DFT results

the filling of voids (a learned potential's choice of filling) run on Ni7O8 (Fm-3m), element: Li finished: Li atoms taken up per formula unit = 1
the filling of voids (a learned potential's choice of filling) run on MgMnO3 ilmenite finished: Li atoms taken up per formula unit = 0.5